First-principles data

triclinic AuSnAs in P1, #1, Sn_{As} (q = 0) center, 36 atoms per supercell, pure elements as reference
functional: PBEsol
defect formation enthalpy ΔHf: 0.32 eV

monoclinic Cs2HfCl4Br2 (100) surface in C2/m, #12, film thickness 12.7 Å
functional: HSE06
E_vac − E_VBM: 6.95 eV

rhombohedral NaRhSe2 in R-3m, #166
functional: r²SCAN
harmonic mean of the directional hole effective masses: 1.631 m_0

tetragonal Cs2OsO4 in I-42m, #121
functional: HSE06
bulk elastic modulus: 14 GPa

rhombohedral Ba2Pt2Al (10-10) surface in R-3m, #166, film thickness 5.0 Å
functional: SCAN+rVV10
remark: doubtful: the cells may differ in a second way, such as a distortion that only some of them made, so their differences needn't come from the stated change
D(E) averaged from about 0.2 eV below to about 0.2 eV above EF: 0.549 states/eV per atom

trigonal Hf3ZrC2Sn2 in P3m1, #156
functional: PET-MAD-S 1.6 (machine-learned potential)
Hill-averaged shear modulus GH: 86.28 GPa
Young's modulus (Voigt–Reuss–Hill average): 207.9 GPa
elastic stiffness constant C11: 224.1 GPa
elastic stiffness constant C12: 51.12 GPa
elastic stiffness constant C13: 72.56 GPa
elastic stiffness constant C33: 216.9 GPa

tetragonal BeAg2I4 (101) surface in I-42m, #121, film thickness 16.7 Å
functional: HISS
electron affinity χ: 2.90 eV

orthorhombic Ru7CoAl8 in Cmmm, #65, v_{Al} (q = 0) center (next to 8 Ru), cell size N_atoms = 32
functional: r²SCAN
average outward breathing displacement of the defect's nearest neighbours: -0.073 Å
largest displacement of a host atom: 0.096 Å